Computed values

a-In–Ga–Zn–O with cation ratio In:Ga:Zn = 4:2:3, O atom (bonded to 2 In and 2 Zn; 2.49 Å from the defect) at an O vacancy holding one H (charge -1; as H on metal; the missing O was bonded to 3 In and 1 Zn; nearest metals In at 1.9 Å, In at 2.2 Å, In at 2.2 Å, In at 2.4 Å and Zn at 2.9 Å); HSE06 on r²SCAN geometries (remark: such values missed their lab check; a learned potential made the glass; it may ionize in a larger cell; metals trap two of the electrons, and in HSE06 such forms are almost never as stable as charge +1; the sign means little, as η is near 1); quadrupole coupling C_Q of ¹⁷O: 3.06 MHz
Si vacancy with added H near the interface of SiO2 on the polar faces of 4H-SiC, 4H-SiC(0001) Si-face/SiO2, interface no. 1, 3.2 Å on the semiconductor side; HSE (remark: one site in one model); net spin moment (charge state -1): 2 μB; length of the H atom's shortest bond, to C (charge state -1): 1.097 Å; intrinsic atomic orbital (IAO) charge of the H atom (charge state -1): 0.21 e; largest Hirshfeld spin of one atom, on C (charge state -1): 0.56 μB